HSE06 run on In2GaPSb2 in P3m1, (11-20) slab, 8.7 Å thick film finished: electron affinity = 3.69 eV